C2NbV (P4/mmm); DFT-LDA; density of states within about 0.4 eV of the Fermi level: 0.524 states/eV per atom